Relaxed structures from a DFT study of these cases:
- interstitial O in MoP (P-6m2)
- a neutral Mo vacancy in MoP (P-6m2)
- O trapped at a vacancy of Mo in MoP (P-6m2)
- a neutral P vacancy in MoP (P-6m2)
- O trapped at a vacancy of P in MoP (P-6m2)
- O migration by the interstitial mechanism in MoP (P-6m2)

They can include metastable forms, forms that only their symmetry keeps from distorting, and reference structures, such as a clean host or a free molecule. Many lattices were held, and may come from another functional. Learned potentials proposed many of the starting structures, and made any amorphous part.

A supercell (64 Mo, 1 O and 64 P atoms), relaxed in r2SCAN:
129
Lattice="0 0 12.725 12.9422 0 0 -6.4711 11.2082 0" pbc="T T T"
Mo 3.264 0.016 0.013
Mo 6.469 0 0.003
Mo 9.679 0.015 0.013
Mo -1.622 2.813 0.006
Mo 1.621 2.812 0.005
Mo 4.854 2.8 0.002
Mo 8.087 2.802 0.003
Mo -3.229 5.593 0.005
Mo 3.228 5.594 0.005
Mo 6.47 5.57 0.014
Mo -1.606 8.404 0.005
Mo 1.605 8.402 0.005
P -0.003 1.866 1.591
P 3.233 1.878 1.599
P 6.468 1.868 1.599
P 9.704 1.878 1.599
P -1.614 4.674 1.594
P 1.61 4.673 1.594
P 4.842 4.666 1.599
P 8.095 4.666 1.6
P -3.24 7.473 1.589
P -0.002 7.465 1.594
P 3.235 7.473 1.591
P 6.469 7.471 1.595
P -4.854 10.275 1.595
P -1.612 10.269 1.6
P 1.607 10.269 1.598
P 4.85 10.275 1.596
Mo 3.237 0.001 3.18
Mo 9.703 0.001 3.18
Mo -1.616 2.803 3.18
Mo 1.616 2.804 3.18
Mo 4.851 2.802 3.18
Mo 8.089 2.8 3.18
Mo -3.231 5.605 3.18
Mo -0.001 5.603 3.18
Mo 3.232 5.603 3.18
Mo 6.47 5.601 3.18
Mo -4.854 8.405 3.18
Mo -1.617 8.4 3.18
Mo 1.616 8.402 3.18
Mo 4.854 8.405 3.18
Mo -6.471 11.206 3.181
Mo 0.001 11.207 3.18
P -0.003 1.866 4.769
P 3.233 1.878 4.761
P 6.468 1.868 4.761
P 9.704 1.878 4.762
P -1.614 4.673 4.767
P 1.61 4.673 4.767
P 4.842 4.666 4.761
P 8.095 4.666 4.76
P -3.239 7.473 4.772
P -0.002 7.465 4.767
P 3.235 7.473 4.769
P 6.469 7.471 4.765
P -4.854 10.275 4.765
P -1.612 10.269 4.76
P 1.607 10.269 4.762
P 4.85 10.275 4.764
Mo 3.264 0.016 6.347
Mo 9.679 0.015 6.347
Mo 6.47 5.569 6.347
Mo 6.469 0 6.358
Mo -1.622 2.813 6.356
Mo 1.621 2.812 6.356
Mo 4.854 2.8 6.358
Mo 8.086 2.802 6.358
Mo -3.229 5.593 6.356
Mo 0.001 5.602 6.364
Mo 3.228 5.594 6.356
Mo -1.606 8.404 6.356
Mo 1.605 8.402 6.355
Mo 4.857 8.407 6.363
Mo 8.084 8.408 6.364
Mo 6.471 11.203 6.363
P -0.002 1.893 7.914
P 3.236 1.877 7.946
P 9.703 1.877 7.945
P 4.845 4.663 7.946
P 8.094 4.665 7.946
P 6.469 7.388 7.889
P -3.214 7.459 7.913
P 3.211 7.459 7.914
P -4.782 10.316 7.89
P -1.611 10.271 7.946
P 1.607 10.271 7.945
P 4.78 10.315 7.89
P 6.47 1.867 7.954
P -1.624 4.667 7.962
P 1.621 4.667 7.962
P -0.002 7.477 7.962
Mo 3.239 0 9.543
Mo 6.47 -0.001 9.543
Mo 9.704 0 9.543
Mo -0.002 0.138 9.544
Mo 1.611 2.787 9.543
Mo 4.853 2.801 9.543
Mo 8.088 2.802 9.543
Mo 11.331 2.788 9.543
Mo 0.001 5.603 9.543
Mo 3.244 5.616 9.543
Mo 6.472 5.6 9.542
Mo 9.698 5.615 9.543
Mo -4.732 8.335 9.543
Mo 4.731 8.337 9.543
Mo -1.632 8.406 9.543
Mo 1.632 8.406 9.543
O 6.472 9.338 9.541
P 3.236 1.877 11.139
P 6.47 1.867 11.131
P 9.703 1.877 11.141
P -1.624 4.667 11.123
P 1.621 4.667 11.123
P 4.845 4.664 11.139
P 8.094 4.665 11.139
P -0.002 7.477 11.123
P -1.611 10.271 11.139
P 1.607 10.271 11.141
P -0.002 1.895 11.172
P 6.469 7.388 11.195
P -3.214 7.458 11.172
P 3.211 7.459 11.172
P -4.782 10.316 11.195
P 4.78 10.316 11.195
Mo 0.001 5.603 12.721
Mo 4.857 8.407 12.723
Mo 8.084 8.408 12.722
Mo 6.471 11.203 12.722

A supercell (63 Mo, 1 O and 64 P atoms), relaxed in r2SCAN:
128
Lattice="0 0 12.725 12.9422 0 0 -6.4711 11.2082 0" pbc="T T T"
O 1.383 0.795 0.001
Mo -1.62 2.808 0.002
Mo 1.589 2.824 0.001
Mo 4.853 2.801 0.002
Mo 8.105 2.806 0.002
Mo -3.23 5.608 0.002
Mo 0.015 5.579 0.002
Mo 3.234 5.605 0.002
Mo 6.482 5.62 0.002
Mo -4.85 8.405 0.002
Mo -1.631 8.43 0.002
Mo 1.617 8.404 0.002
Mo 4.853 8.408 0.002
Mo -3.227 11.172 0.001
Mo -0.001 11.205 0.001
Mo 3.237 11.207 0.002
P -0.073 1.852 1.648
P 3.28 1.895 1.643
P 6.483 1.868 1.589
P 9.719 1.857 1.583
P -1.611 4.682 1.601
P 1.623 4.66 1.605
P 4.859 4.681 1.588
P 8.092 4.674 1.592
P -3.224 7.475 1.601
P -0.008 7.468 1.583
P 3.229 7.478 1.589
P 6.467 7.492 1.584
P -4.906 10.222 1.646
P -1.625 10.285 1.605
P 1.618 10.266 1.589
P 4.9 10.302 1.591
Mo 6.477 0 3.181
Mo 1.606 2.796 3.182
Mo 4.874 2.815 3.19
Mo 8.096 2.8 3.181
Mo 11.31 2.823 3.197
Mo -3.23 5.608 3.185
Mo 0.005 5.611 3.186
Mo 3.24 5.61 3.181
Mo 6.471 5.613 3.182
Mo -1.61 8.407 3.186
Mo 1.615 8.403 3.181
Mo 4.843 8.412 3.18
Mo 8.099 8.385 3.197
Mo -3.247 11.202 3.181
Mo 3.236 11.198 3.18
Mo 6.463 11.204 3.169
P -0.007 1.883 4.787
P 3.236 1.871 4.775
P 6.478 1.868 4.775
P 9.698 1.865 4.778
P -1.615 4.685 4.782
P 1.623 4.669 4.772
P 4.855 4.679 4.774
P 8.087 4.673 4.774
P -3.223 7.471 4.782
P 0.003 7.476 4.777
P 3.232 7.471 4.771
P 6.461 7.472 4.78
P -4.845 10.265 4.788
P -1.618 10.282 4.77
P 1.614 10.274 4.77
P 4.834 10.266 4.779
Mo 3.241 0.003 6.364
Mo 6.471 0 6.364
Mo 9.695 -0.001 6.364
Mo 1.624 2.806 6.364
Mo 4.861 2.806 6.364
Mo 8.09 2.804 6.364
Mo 11.316 2.811 6.364
Mo -3.235 5.605 6.364
Mo 0.01 5.609 6.364
Mo 3.236 5.603 6.364
Mo 6.473 5.605 6.364
Mo -4.849 8.396 6.364
Mo -1.609 8.412 6.364
Mo 1.621 8.408 6.364
Mo 4.845 8.397 6.364
Mo 6.463 11.205 6.364
P -0.007 1.883 7.941
P -1.616 4.686 7.947
P -3.223 7.471 7.947
P 6.461 7.472 7.949
P -4.846 10.265 7.941
P 4.834 10.266 7.949
P 3.237 1.871 7.953
P 6.478 1.868 7.954
P 9.698 1.865 7.95
P 1.623 4.669 7.957
P 4.855 4.679 7.955
P 8.088 4.673 7.955
P 0.003 7.476 7.952
P 3.232 7.471 7.957
P -1.618 10.281 7.959
P 1.614 10.274 7.958
Mo 6.477 0.001 9.547
Mo 1.606 2.796 9.546
Mo 4.874 2.815 9.539
Mo 8.096 2.8 9.547
Mo 11.31 2.823 9.531
Mo -3.23 5.608 9.544
Mo 0.004 5.611 9.543
Mo 3.24 5.61 9.547
Mo 6.471 5.613 9.547
Mo -1.61 8.407 9.543
Mo 1.615 8.403 9.547
Mo 4.843 8.412 9.548
Mo 8.099 8.384 9.531
Mo -3.247 11.202 9.546
Mo 3.236 11.198 9.549
Mo 6.463 11.204 9.558
P -0.073 1.853 11.079
P 3.28 1.895 11.085
P 6.483 1.868 11.139
P 9.719 1.857 11.145
P -1.611 4.682 11.128
P 1.623 4.661 11.122
P 4.86 4.682 11.14
P 8.092 4.674 11.137
P -3.224 7.475 11.128
P -0.008 7.468 11.146
P 3.229 7.478 11.139
P 6.467 7.492 11.145
P -4.905 10.222 11.081
P -1.625 10.285 11.122
P 1.618 10.266 11.139
P 4.9 10.302 11.138

A supercell (63 Mo, 1 O and 64 P atoms), relaxed in r2SCAN:
128
Lattice="0 0 12.725 12.9422 0 0 -6.4711 11.2082 0" pbc="T T T"
Mo 3.232 -0.001 0.003
Mo 11.359 2.724 0.034
Mo 1.636 2.815 0.008
Mo 4.838 2.801 0.001
Mo 8.076 2.799 0.002
Mo -3.229 5.592 0.001
Mo -0.014 5.571 0.004
Mo 3.232 5.613 0.001
Mo 6.464 5.622 0.002
Mo -4.847 8.404 -0.001
Mo -1.617 8.402 0.001
O 11.617 0.534 0.204
P 5.02 10.443 1.432
P 3.23 1.858 1.589
P 6.453 1.866 1.593
P 9.648 1.881 1.63
P -1.621 4.637 1.598
P 1.62 4.694 1.601
P 4.852 4.678 1.588
P 8.081 4.681 1.585
P -3.23 7.474 1.591
P 0.003 7.463 1.586
P 3.246 7.505 1.593
P 6.464 7.509 1.58
P -4.892 10.304 1.594
P -1.628 10.264 1.595
P 1.602 10.281 1.601
P 0.109 1.893 1.696
Mo 3.272 11.192 3.148
Mo 0.026 0.004 3.176
Mo 6.464 0 3.182
Mo -1.608 2.796 3.187
Mo 1.659 2.845 3.211
Mo 4.849 2.802 3.183
Mo 8.066 2.818 3.186
Mo -3.234 5.603 3.178
Mo -0.001 5.607 3.185
Mo 3.24 5.621 3.179
Mo 6.474 5.616 3.176
Mo -4.85 8.418 3.178
Mo -1.614 8.402 3.182
Mo 1.621 8.41 3.178
Mo 4.858 8.437 3.178
Mo -3.232 11.2 3.187
P 0.013 1.886 4.793
P 3.249 1.864 4.788
P 6.465 1.87 4.774
P 9.699 1.854 4.758
P -1.622 4.664 4.771
P 1.622 4.699 4.785
P 4.856 4.678 4.768
P 8.086 4.681 4.771
P -3.238 7.468 4.767
P 0.001 7.474 4.773
P 3.248 7.486 4.763
P 6.461 7.481 4.765
P -4.835 10.263 4.79
P -1.615 10.27 4.774
P 1.624 10.28 4.762
P 4.85 10.27 4.768
Mo 1.632 2.816 6.368
Mo 4.859 2.81 6.364
Mo 8.088 2.803 6.36
Mo 11.316 2.798 6.364
Mo -3.232 5.599 6.364
Mo -0.006 5.605 6.365
Mo 3.244 5.614 6.36
Mo 6.47 5.609 6.361
Mo -4.847 8.393 6.363
Mo -1.62 8.4 6.362
Mo 1.616 8.407 6.357
Mo 4.852 8.407 6.361
Mo -6.466 11.201 6.366
Mo -3.223 11.205 6.367
Mo 0.003 11.207 6.36
Mo 3.234 11.203 6.353
P 0.005 1.881 7.941
P 3.242 1.865 7.949
P 6.466 1.871 7.949
P 9.7 1.863 7.949
P 1.617 4.686 7.946
P -0.005 7.467 7.948
P 3.223 7.47 7.943
P 1.608 10.274 7.947
P 4.838 10.264 7.946
P -1.624 4.658 7.959
P 4.854 4.676 7.954
P 8.085 4.675 7.957
P -3.235 7.462 7.957
P 6.477 7.471 7.95
P -4.841 10.261 7.953
P -1.62 10.268 7.951
Mo 6.452 0 9.537
Mo 1.631 2.821 9.535
Mo 4.846 2.801 9.545
Mo 8.078 2.804 9.54
Mo -0.007 5.597 9.546
Mo 3.231 5.608 9.543
Mo 6.47 5.614 9.547
Mo -4.842 8.405 9.547
Mo -1.617 8.397 9.543
Mo 1.606 8.396 9.537
Mo 4.837 8.38 9.525
Mo -3.24 11.198 9.547
Mo 3.227 11.19 9.532
Mo -1.608 2.786 9.552
Mo 9.709 5.595 9.552
Mo 6.472 11.201 9.562
P 0.077 1.847 11.087
P 3.223 1.858 11.144
P 6.455 1.868 11.133
P 9.669 1.863 11.11
P -1.622 4.623 11.142
P 1.612 4.68 11.132
P 4.85 4.675 11.141
P 8.082 4.674 11.14
P -3.228 7.468 11.138
P -0.004 7.456 11.142
P 3.218 7.475 11.133
P 6.471 7.493 11.149
P 4.87 10.214 11.062
P -4.901 10.298 11.134
P -1.633 10.262 11.13
P 1.582 10.271 11.104
Mo 1.609 8.419 12.722
Mo 4.857 8.44 12.719
Mo -0.025 11.204 12.723
Mo 3.145 11.158 12.703

A supercell (64 Mo, 1 O and 63 P atoms), relaxed in r2SCAN:
128
Lattice="0 0 12.725 12.9422 0 0 -6.4711 11.2082 0" pbc="T T T"
Mo 4.843 2.796 0.003
Mo 8.099 2.796 0.002
Mo -3.226 5.597 0.002
Mo 0.001 5.611 0.001
Mo 3.227 5.596 0.003
Mo 6.471 5.603 0.001
Mo -4.854 8.417 0.002
Mo -1.613 8.406 0.003
Mo 1.616 8.406 0.003
Mo 4.855 8.416 0.003
Mo -3.228 11.203 0.001
Mo 0.001 11.203 0.003
Mo 3.23 11.203 0.001
O -0.005 1.87 1.027
P 3.197 1.869 1.592
P 6.47 1.869 1.595
P 9.742 1.869 1.591
P -1.602 4.637 1.591
P 1.6 4.635 1.594
P 4.848 4.667 1.588
P 8.092 4.667 1.586
P -3.238 7.471 1.595
P 0 7.465 1.602
P 3.236 7.471 1.598
P 6.47 7.477 1.588
P -4.874 10.306 1.592
P -1.624 10.277 1.602
P 1.623 10.277 1.602
P 4.874 10.306 1.594
Mo 3.214 0.012 3.183
Mo 6.473 0.002 3.183
Mo 9.73 0.013 3.183
Mo 1.643 2.812 3.22
Mo 4.851 2.799 3.177
Mo 8.094 2.8 3.176
Mo 11.303 2.813 3.216
Mo -3.232 5.6 3.176
Mo 0 5.576 3.183
Mo 3.234 5.599 3.178
Mo 6.474 5.602 3.179
Mo -4.853 8.408 3.177
Mo -1.619 8.403 3.183
Mo 1.621 8.404 3.183
Mo 4.856 8.409 3.178
Mo 6.475 11.18 3.219
P -0.001 1.868 4.684
P 3.226 1.888 4.777
P 6.471 1.871 4.768
P 9.716 1.889 4.775
P -1.632 4.65 4.775
P 1.63 4.651 4.776
P 4.854 4.67 4.768
P 8.089 4.669 4.767
P -3.239 7.469 4.768
P -0.001 7.462 4.773
P 3.238 7.47 4.768
P 6.471 7.471 4.768
P -4.877 10.271 4.777
P -1.626 10.278 4.772
P 1.625 10.279 4.772
P 4.875 10.272 4.776
Mo 0.001 0.023 6.371
Mo 3.229 0.003 6.361
Mo 6.472 0.002 6.361
Mo 9.715 0.005 6.361
Mo -1.595 2.788 6.37
Mo 1.598 2.789 6.371
Mo 4.858 2.803 6.362
Mo 8.088 2.803 6.362
Mo 0 5.593 6.361
Mo 3.24 5.603 6.362
Mo 6.473 5.602 6.362
Mo 9.704 5.603 6.362
Mo -1.619 8.403 6.361
Mo 1.621 8.404 6.361
Mo 4.856 8.401 6.362
Mo 8.089 8.4 6.362
P 1.617 4.67 7.95
P -0.001 7.468 7.947
P -1.622 10.276 7.948
P 1.621 10.276 7.947
P 4.852 10.274 7.95
P -0.001 1.868 7.966
P 3.235 1.867 7.951
P 6.471 1.868 7.958
P 9.705 1.867 7.953
P -1.618 4.67 7.952
P 4.853 4.67 7.954
P 8.087 4.67 7.955
P -3.237 7.471 7.958
P 3.235 7.471 7.955
P 6.47 7.471 7.954
P -4.853 10.274 7.951
Mo 3.233 0 9.544
Mo 9.712 -0.001 9.544
Mo 1.635 2.81 9.534
Mo 4.851 2.8 9.546
Mo 8.092 2.801 9.546
Mo 11.309 2.81 9.534
Mo -3.233 5.601 9.546
Mo 0.002 5.599 9.544
Mo 3.234 5.602 9.546
Mo 6.472 5.603 9.548
Mo -4.854 8.407 9.546
Mo -1.616 8.405 9.544
Mo 1.62 8.404 9.543
Mo 4.854 8.407 9.546
Mo 0.001 11.206 9.544
Mo 6.472 11.187 9.534
P 0 1.868 11.043
P 3.231 1.868 11.148
P 6.469 1.864 11.137
P 9.71 1.868 11.148
P -1.617 4.667 11.147
P 1.616 4.665 11.148
P 4.849 4.668 11.141
P 8.09 4.668 11.141
P -3.234 7.474 11.137
P 0 7.472 11.132
P 3.232 7.473 11.138
P 6.469 7.476 11.141
P -4.856 10.277 11.148
P -1.618 10.273 11.132
P 1.617 10.273 11.131
P 4.856 10.276 11.148
Mo 0 0.073 12.707
Mo -1.555 2.765 12.706
Mo 1.554 2.764 12.707
